DFT results

Q: What does the learned potential PET-MAD, at its own relaxed structure and not DFT's give for SrAl3Ge2 in P-1?
A: The equilibrium volume predicted by a machine-learned interatomic potential is 22.21 Å3/atom, the MLFF-predicted E_form after MLFF relaxation is -0.370 eV atom⁻¹ and the MLIP energy above competing phases (MLIP-relaxed structures) is 48 meV atom⁻¹.

Q: What does DFT (r2SCAN) give for Re2Si in C2/m, #12?
A: The shear modulus of elasticity is 173 GPa and the Young's modulus is 439 GPa.

Q: What does DFT (r2SCAN) give for V4CP2 in P-62m, #189?
A: The formation enthalpy is -0.85 eV atom⁻¹.

Q: What does DFT (r2SCAN) give for Au5NiCaAs3 in P1, #1?
A: The density is 11.49 g/cc, the energy above the lowest-energy combination of other phases is 125 meV atom⁻¹, the atomisation energy per atom is 3.50 eV atom⁻¹ and the total DOS at the Fermi energy is 0.31 per eV per atom.

Task: estimate the r2SCAN+rVV10 result for TaCrScO7 in C2, #5.
Answer: theoretical minimum vertical gap between the valence and conduction bands 1.93 eV

Task: estimate the DFT (r2SCAN) result for a (10-11)-oriented Ir4InBi3O14 surface in R-3m, #166.
Answer: specific surface energy 1.25 J/m2

Q: What does DFT (r2SCAN) give for Ag3HSe2O8 in P1, #1?
A: The density is 4.94 g/cc, the energy above the lowest-energy combination of other phases is 28 meV atom⁻¹ and the atomisation energy per atom is 3.33 eV atom⁻¹.

Q: What does r2SCAN+rVV10 give for Pr2PdGeRu2O12 in P312, #149 (remark: 4f moments left out)?
A: The magnetic moment per atom is 0.00 μ_B/atom.

Task: estimate the r2SCAN+rVV10 result for NbAuSe4 in C2/m, #12.
Answer: magnetic moment per atom 0.00 μ_B/atom

Q: What does DFT (r2SCAN) give for NiCoGe in Pnma, #62?
A: The shear modulus of elasticity is 65 GPa and the Young's modulus is 174 GPa.

Q: What does DFT (r2SCAN) give for AlOsVTi in F-43m, #216?
A: The formation enthalpy is -0.54 eV atom⁻¹.

Task: estimate the hybrid DFT (HSE06) result for Tl3Mg2OsO9 in P-3c1.
Answer: theoretical band gap 1.12 eV

Task: estimate the hybrid DFT (HSE06) result for WVCsO6 in Ima2, #46.
Answer: volume per atom 14.8 Å3/atom

Task: estimate the DFT (r2SCAN) result for HfSi6 in Cmcm, #63.
Answer: formation enthalpy -0.20 eV atom⁻¹

Q: What does r2SCAN+U give for TlFeO4C in Pbca, #61?
A: The magnetic moment per atom is 0.00 μ_B/atom.

Task: estimate the DFT (r2SCAN) result for aurous oxide in the cuprite structure.
Answer: theoretical band gap 0.27 eV

Q: What does AFQMC on cohesion (with the RPA's size correction) give for MoNaAsS in R3m, #160?
A: The AFQMC cohesive energy is 4.25 eV atom⁻¹ and the ratio of the correlation contribution to the total cohesive energy is 76 %.

Q: What does spin-polarised G0W0 from r2SCAN (with PBEsol+U's spin-orbit coupling added) give for VO (vanadium(II) oxide) in Pmmn, #59 (start: r²SCAN)?
A: The r2SCAN+G0W0 band gap with SOC is 2.34 eV, the splitting between majority- and minority-spin CBMs in r²SCAN-based G0W0 with spin-orbit interaction is 0.00 eV and the r2SCAN+G0W0+SOC separation between the conduction band edge and the lowest unoccupied d state is 0.12 eV.

Q: What does DFT (r2SCAN) give for ordered ScSn0.5Ge0.5 in P2_1/m, #11?
A: The density is 5.45 g/cc, the energy above the lowest-energy combination of other phases is 40 meV atom⁻¹, the atomisation energy per atom is 4.55 eV atom⁻¹ and the total DOS at the Fermi energy is 0.48 per eV per atom.

Task: estimate the DFT (r2SCAN) result for TaCa2Te4 in Pbam, #55.
Answer: volume per atom 31.0 Å3/atom

Task: estimate the r2SCAN+U result for the (010) facet of LiFeP2O7 (lithium iron(III) diphosphate) in Aem2, #39.
Answer: IP 5.34 eV

Task: estimate the r2SCAN+U result for Sr2Cu2Tc2O7 in P1.
Answer: density 6.37 g/cc and energy above the lowest-energy combination of other phases 66 meV atom⁻¹

Q: What does hybrid DFT (HSE06) give for Cr2PdRb2Te4 in Pm, #6?
A: The theoretical band gap is 0.00 eV.

Task: estimate the derived from the RPA on the spins' coupling (on r2SCAN+U's orbitals) result for NaBiTc2O6 in Pmn21.
Answer: energy gain of the best antiparallel spin arrangement over parallel alignment in the random phase approximation 222 meV per magnetic atom